Simulation summary

## Ga2Mg3Sr (Immm, No. 71)
r2SCAN results
average partial charge on strontium by Bader partitioning: 1.27 e
average partial charge on magnesium by Bader partitioning: 1.29 e
average partial charge on gallium by Bader partitioning: -2.57 e